| compound | space group | case | method | remark | result | observed |
|---|---|---|---|---|---|---|
| Br1 I3 K2 Pt1 | Amm2 | - | BLYP | - | calculated VBM–CBM gap 1.12 eV | - |
| Sr2Cu2Al | R-3m | - | DFT (r2SCAN) | - | average DOS within approximately ±0.2 eV of the Fermi level 0.649 states/eV per atom | - |
| Cd4 Se1 Sn3 Te6 | C2/m | - | PET-OMat-S (machine-learned potential) | - | bulk elastic modulus 40 GPa | - |
| As1 Ca1 Mg2 Sb1 | P3m1 | - | DFT (r2SCAN) | - | cell volume per atom 25.9 Å3/atom | - |
| Fe4PtNi | Cmmm | - | DFT (PBEsol) | - | calculated VBM–CBM gap 0.00 eV | - |
| PdNiCu3 | C2/c | on the lattice of PdAuCu3 | DFT (r2SCAN) | - | average distance from each atom to its closest neighbor 2.608 Å; average Ni-site bond length (12 nearest neighbors) 2.672 Å | - |
| C9 Mg9 Se1 Te2 | P-62m | - | DFT (PBEsol) | - | average DOS within approximately ±0.4 eV of the Fermi level 0.084 states/eV per atom | - |
| Al1 Cu1 Se3 Zn1 | Cm | - | DFT (PBEsol) | - | enthalpy of formation -0.61 eV atom⁻¹ | - |
| C1 Cl2 F3 I1 | Cmce | uniaxial [001] strain of +2.4% | rVV10 | doubtful | effective mass of electrons 3.00 m₀ | - |
| 1T-HfSe2 | P-3m1 | ε = +4.5% along [1-100], all other strain components zero | rev-vdW-DF2 | doubtful: two programs disagree under rev-vdW-DF2 | E_strain 17.09 meV atom⁻¹ | - |
| C3 Ga2 Sc5 | R-3m | - | MACE-MPA-0 (machine-learned potential) | - | arithmetic mean of the Voigt and Reuss shear moduli 52.51 GPa; E_VRH 129.2 GPa; C11 165.4 GPa; C12 59.38 GPa; C13 39.01 GPa; C33 125.3 GPa | - |
| Zr6CrAs2 | P-62m | - | optB88-vdW | - | average DOS within approximately ±0.2 eV of the Fermi level 0.869 states/eV per atom | - |
| Al1 C1 La1 | Cmcm | - | PET-MAD-S 1.6 (machine-learned potential) | - | enthalpy of formation -0.39 eV atom⁻¹ | - |
| C6H4BrN3 | Fdd2 | - | r2SCAN+D3(BJ) | - | direction-averaged hole mass mh (harmonic mean) 3.018 m₀ | - |
| Cu4 Pd1 | Immm | - | RPA@r2SCAN | - | enthalpy of formation -0.07 eV atom⁻¹ | - |
| As1 In3 P1 Sb1 | Pm | uniaxial [100] strain of -2.4% | DFT (PBEsol) | - | calculated VBM–CBM gap 0.00 eV | - |
| Bi1 Lu2 O2 | I4/mmm | P = 16 GPa | DFT (r2SCAN) | - | unit-cell edge length a 3.652 Å; c 12.38 Å; mass per unit volume 11.89 g/cc; average distance from each atom to its closest neighbor 2.358 Å; shortest O–neighbor distance in the first coordination shell 2.132 Å; maximum first-shell O–neighbour separation r_max 2.132 Å | Bi1 Lu2 O2 (ThCr2Si2 type, I4/mmm) at ambient pressure: a = 3.808, c = 13.059 Å (polycrystal, near-ideal composition, nominal Lu2O1.6Bi1.4, powder XRD Rietveld) |
| Ag1 Au1 Ce2 Si2 | P3m1 | ε = -4.5% along [1-100], all other strain components zero | DFT (PBEsol) | doubtful: the average over energy may be far from the value at the Fermi level itself, and can even change the other way | average DOS within approximately ±0.2 eV of the Fermi level 2.501 states/eV per atom | - |
| Au1 In1 S2 | P42/m | (001)-plane biaxial strain: +0.5% | LAK | - | effective mass of electrons 1.26 m₀ | - |
| C2 Er1 Fe1 | Amm2 | - | DFT (r2SCAN) | - | magnetization M 1.17 μB/atom | - |
| Cd2 Mg6 S5 Te3 | P3m1 | - | PET-MAD-S 1.6 (machine-learned potential) | - | C44 14.56 GPa; VRH Poisson's ratio 0.339; longitudinal sound speed in the polycrystalline material 4.492 km s⁻¹; isotropic aggregate VS 2.215 km s⁻¹; θD^el 246.8 K | - |
| Ge1 S2 Sn4 Te3 | I4/mmm | - | PET-MAD-S 1.6 (machine-learned potential) | - | lowest zone-center optical phonon frequency (negative if imaginary) -115.3 cm⁻¹ | - |
| C4 N4 Pt1 Zn1 | P42/mcm | P = 3 GPa | r2SCAN0 | - | calculated VBM–CBM gap 6.09 eV | - |
| Ge1 Nb4 Si3 W2 | Imma | - | DFT (PBEsol) | - | cell volume per atom 15.3 Å3/atom | - |